Computed values

[GFN1-xTB (tight binding)] Ge5C7 (P3m1), at 2 GPa: density of states within about 0.4 eV of the Fermi level = 0.180 states/eV per atom